Computed values

Compound & Space group & System & Functional & Remark & Axial ⁹¹Zr hyperfine coupling b (A∥ = a + 2b) [MHz] \\
\hline
monoclinic ZrO2 & - & platinum-on-zirconium substitution, charge +2, spin 1, about C1 symmetry, nucleus: Zr with 7 O at 2.06 to 2.26 Å, 4.33 Å from the atom with the most spin & DD-PBE0 on HSE06 geometries & hardly checked against measurements for such a metal; a lower, rearranged state exists; the isotropic part lacks core polarization & -1.17 \\
ordered Hf0.5Zr0.5O2 & #7 & vacancy–tungsten complex (v_{O}–W_{Hf}), polar orthorhombic phase, Hf and Zr in alternate (001) planes, charge +1, spin 1/2, on the O site with 2 Hf and 2 Zr at a mean 2.19 Å, about C1 symmetry, nucleus: Zr with 6 O at 2.06 to 2.23 Å, 3.41 Å from the atom with the most spin & HSE06 & hardly checked against measurements for such a metal; the isotropic part lacks core polarization & 1.91 \\